Calculated properties

## extra silver atom in amorphous hydrogenated silicon carbide (a-SiC:H) with H content of 42%, charge 0, mean over cells' lowest sites
HSE06 on r2SCAN geometries results
remark: not checked against measurements; the glass is a bond-switching model
solution energy (against a free Ag atom): -0.17 eV

## Si-N cleavage reaction in the SiN_x wet etch by aqueous HF (model cluster Si(OH)$_3$-NHSiH$_3$), no further explicit waters, etchant at 1 mol/L, associative path
LC-ωPBE-D3(BJ)/SMD//B3LYP-D4 results
remark: this method missed its lab check; ωB97M-V's Si-N barriers are far below those from measured etch rates
Gibbs energy barrier at 25 °C (largest rise from the reactants or any minimum reached first): 49.3 kJ/mol
log10 of the Eyring rate per bond in s⁻¹ (25 °C, 1 mol/L of etchant): 4.2

## HfO$_2$ (Pca2$_1$), Y$_\text{Hf}$–H$_\text{i}$ complex, charge +1, spin 1/2, about C1 symmetry, nucleus: O with 3 Hf at 2.08 to 2.18 Å and 1 Y at 3.06 Å, 2.72 Å from the atom with the most spin
r2SCAN on HSE06 geometries results
remark: the electron may be partly the host's own
quadrupole coupling eQVzz/h of ¹⁷O: 0.75 MHz
net spin on the atom (in its Voronoi cell): 0.069 electrons

## hydrogen-terminated silicon (110) with one Si-H bond per top-layer atom, etch step (*Si)(*SiH)2Si(NH2) + HF(g) → (*Si)(*SiH)SiF(NH2) + *SiH2 (HF breaking the Si-Si chain bond), 1.25 nm² cell
transition-state theory on HSE06-D3(BJ)//r2SCAN+rVV10 with a CCSD(T) cluster correction results
remark: r2SCAN+rVV10 missed its lab check on barriers
log10 of the rate of crossing the barrier in s⁻¹ (from the gas at 1 Torr, per free site, 25 °C): -28.2
log10 of the rate of crossing the barrier in s⁻¹ (from the gas at 1 Torr, per free site, 250 °C): -15.1
log10 of the rate of crossing the barrier in s⁻¹ (from the gas at 1 Torr, per free site, 600 °C): -8.0
log10 of the rate constant of crossing the barrier in s⁻¹ (from the adsorbed state, 25 °C): -24.6
log10 of the rate constant of crossing the barrier in s⁻¹ (from the adsorbed state, 250 °C): -8.8
log10 of the rate constant of crossing the barrier in s⁻¹ (from the adsorbed state, 600 °C): -0.3

## Ge dangling bond (backed by two Ge and one Si) with B in place of the Ge near the interface of SiO2 on relaxed Si0.25Ge0.75(001), 0.5 Å into the Si0.25Ge0.75 from interface 2
HSE results
remark: one site in one model; this method missed its lab check
isotropic B-11 hyperfine coupling of the atom with the most spin (charge state -1): 107.8 MHz

## gaseous RuOCl3, name: trichlorooxoruthenium
binary-encounter-Bethe (BEB) theory on G0W0 levels//ωB97X-D3(BJ) results
remark: not checked against measurements
peak total electron-impact ionization cross section: 16.3 Å²
electron energy at the peak of the ionization cross section: 76 eV

## amorphous In-Ga-Zn oxide (In:Ga:Zn = 1:1:4), metal atom (of those within 4 Å) whose 1s level changes most at interstitial H (charge +1)
r²SCAN results
remark: such values missed their lab check, which had only other elements; a learned potential made the glass; most sites include a lasting rearrangement of the glass
size of the quadrupole coupling C_Q of ¹¹⁵In (mean over 5 sites where that is In): 274 MHz
size of the quadrupole coupling C_Q of ¹¹⁵In (lowest of 5 sites where that is In): 218 MHz
size of the quadrupole coupling C_Q of ¹¹⁵In (highest of 5 sites where that is In): 361 MHz
scatter (1σ) of the size of the quadrupole coupling C_Q of ¹¹⁵In (over 5 sites where that is In): 56 MHz

## N diffusion along the (10$\bar{1}$2)[1$\bar{2}$10] symmetric tilt grain boundary in hcp Ru
r²SCAN results
remark: this method missed its lab check
activation energy including any defect formation (along [1-210]): 0.76 eV
activation energy including any defect formation (along [10-1-1]): 1.96 eV
activation energy in the easiest direction minus the bulk's: -0.24 eV
activation energy in the easiest direction minus the bulk's, plus the segregation energy: -1.32 eV